Task: estimate the PET-OMat-S (machine-learned potential) result for Fe<sub>2</sub>MnNi<sub>9</sub> (Cmmm).
Answer: bulk modulus B<sub>0</sub> 173 GPa